Computed values

r2SCAN with the coupling to phonons gives ScZr2N3 (No. 71) an electronic heat capacity coefficient γel (r2SCAN functional) of 5.33 mJ/(mol K²).

r2SCAN with the coupling to phonons gives Ac3ThBi4 (No. 65) an electronic heat capacity coefficient γel (r2SCAN functional) of 7.01 mJ/(mol K²).

r2SCAN with the coupling to phonons gives Ti3Ge (Pm-3m) an electronic heat capacity coefficient γel (r2SCAN functional) of 10.83 mJ/(mol K²).

r2SCAN with the coupling to phonons predicts that LiTa4C4 (No. 87) has an electronic heat capacity coefficient γel (r2SCAN functional) of 9.03 mJ/(mol K²).

r2SCAN with the coupling to phonons predicts that HfZrN2 (No. 166) has an electronic heat capacity coefficient γel (r2SCAN functional) of 5.48 mJ/(mol K²).

r2SCAN with the coupling to phonons predicts that Nb2MoGe2 (No. 127) has an electronic heat capacity coefficient γel (r2SCAN functional) of 11.82 mJ/(mol K²).

r2SCAN with the coupling to phonons gives Sc3S4 (No. 65) an electronic heat capacity coefficient γel (r2SCAN functional) of 5.25 mJ/(mol K²).

r2SCAN with the coupling to phonons gives TmGaAl (P-6m2) an electronic heat capacity coefficient γel (r2SCAN functional) of 3.20 mJ/(mol K²).

r2SCAN with the coupling to phonons predicts that TiPt6Sn (No. 139) has an electronic heat capacity coefficient γel (r2SCAN functional) of 5.67 mJ/(mol K²).

r2SCAN with the coupling to phonons predicts that Ba6IrAu (C2) has an electronic heat capacity coefficient γel (r2SCAN functional) of 11.00 mJ/(mol K²).

r2SCAN with the coupling to phonons predicts that LiPd3H4 (Pbam) has an electronic heat capacity coefficient γel (r2SCAN functional) of 5.87 mJ/(mol K²).

r2SCAN with the coupling to phonons gives Ho4Sb3 (I4/mmm) an electronic heat capacity coefficient γel (r2SCAN functional) of 10.46 mJ/(mol K²).

r2SCAN with the coupling to phonons predicts that TiV2C3 (No. 12) has an electronic heat capacity coefficient γel (r2SCAN functional) of 10.96 mJ/(mol K²).

r2SCAN with the coupling to phonons predicts that Ti6SiN4 (No. 63) has an electronic heat capacity coefficient γel (r2SCAN functional) of 20.08 mJ/(mol K²).

r2SCAN with the coupling to phonons gives ScNi2Si (No. 194) an electronic heat capacity coefficient γel (r2SCAN functional) of 6.37 mJ/(mol K²).

r2SCAN with the coupling to phonons predicts that ScWC2 (No. 166) has an electronic heat capacity coefficient γel (r2SCAN functional) of 9.89 mJ/(mol K²).